First-principles data

Calculations on one adsorbed W atom on an Ir(110) substrate with r2SCAN+rVV10 (remark: this method missed its lab check on barriers; the program warned about an electronic state; the slab's magnetism may be an artefact) yield a hopping diffusion barrier in the second easiest direction of 2.034 eV and a barrier for exchange with a surface atom of 0.850 eV.
With r2SCAN+rVV10, we obtain for a single Ag adatom on bare α-quartz SiO2(0001), closed by siloxane bridges (remark: this method missed its lab check on barriers; the search for paths was incomplete; a saddle lies slightly off the traced path) a hopping diffusion barrier in the second easiest direction of 0.068 eV.